Simulation summary

Formula, Symmetry, Case, Method, Remark, Partial charge from Bader analysis [e], Closest Ni-Ga contact [Å]
NiGa, Pm-3m, "(100) surface, 17.3 Å slab, with a stepped cut in a cell of 4.07 × 4.07 Å, for the Ni atom 1.28 Å below the outermost atom", DFT (r2SCAN), r2SCAN probably overstates the clean faces' magnetism, -0.27, 2.402